Computed values

monoclinic HfO2 (P21/c), Si on Hf's site, in its lowest form at each charge | DD-r2SCAN (remark: the supercell may bias an open shell's anisotropy; not checked against measurements) | lowest eigenvalue of the elastic dipole tensor in charge state +1, with the Fermi level at the VBM (positive for lattice expansion): -15.2 eV | median eigenvalue of P_ij for q = +1 and E_F = E_v (positive = lattice expansion): -6.8 eV | maximum eigenvalue of the elastic dipole tensor P_ij for q = +1 and E_F = E_VBM (positive = expansive): 0.4 eV
diamond cubic Si, carbon-hydrogen pair (C_i–H_i), energetically preferred configuration in each charge state | DD-r2SCAN | algebraically smallest eigenvalue of P_ij, the elastic dipole tensor, in the 0 charge state (positive if the crystal expands): -3.8 eV | P_2 (q = 0), elastic dipole tensor eigenvalue with P_1 ≤ P_2 ≤ P_3 (positive for expansion): 5.6 eV | largest principal value of the elastic dipole tensor in charge state 0 (positive for lattice expansion): 15.7 eV
4H-SiC, silver interstitial (Ag_i), at the global minimum of its migration energy profile | DFT (r2SCAN) (remark: a rival form or path lies close; not checked against measurements) | lowest eigenvalue of the elastic dipole tensor in charge state +1, with the Fermi level at the VBM (positive for lattice expansion): 22.4 eV | median eigenvalue of P_ij for q = +1 and E_F = E_v (positive = lattice expansion): 29.3 eV | maximum eigenvalue of the elastic dipole tensor P_ij for q = +1 and E_F = E_VBM (positive = expansive): 29.3 eV
theta-Al2O3, hafnium substitutional on aluminum (Hf_Al), energetically preferred configuration in each charge state | DD-r2SCAN (remark: not checked against measurements) | lowest eigenvalue of the elastic dipole tensor in charge state -1, with the Fermi level at the VBM (positive for lattice expansion): 12.7 eV | median eigenvalue of P_ij for q = -1 and E_F = E_v (positive = lattice expansion): 18.2 eV | maximum eigenvalue of the elastic dipole tensor P_ij for q = -1 and E_F = E_VBM (positive = expansive): 20.2 eV
wurtzite AlN (No. 186), boron-boron pair (B_Al–B_Al), energetically preferred configuration in each charge state | hybrid DFT (HSE06) (remark: not checked against measurements) | lowest eigenvalue of the elastic dipole tensor in charge state +1, with the Fermi level at the VBM (positive for lattice expansion): -27.4 eV | median eigenvalue of P_ij for q = +1 and E_F = E_v (positive = lattice expansion): -19.9 eV | maximum eigenvalue of the elastic dipole tensor P_ij for q = +1 and E_F = E_VBM (positive = expansive): -11.8 eV